First-principles data

At the GGA-PBEsol level, a 5-atom Ru cluster on θ-TaN(0001), with a full layer of NH in the places of the next N (lowest form found, unreacted with the surface) (remark: the same calculation in r2SCAN+rVV10 missed its lab check; an idealized termination) shows an energy gain per atom on clustering of isolated adatoms (positive if clustering is favourable) of 1.23 eV, a formation energy per atom with respect to bulk metal of 2.87 eV and a mean adsorption energy per atom relative to free atoms (positive = exothermic) of 4.89 eV. At the RPBE level, Pd2 cluster on Ru(0001) (most stable configuration found, no reaction with the surface) (remark: the same calculation in r2SCAN+rVV10 missed its lab check) shows an energy gain per atom on clustering of isolated adatoms (positive if clustering is favourable) of 0.07 eV, a detachment energy of one atom to an isolated adatom of 0.14 eV and a mean adsorption energy per atom relative to free atoms (positive = exothermic) of 3.14 eV.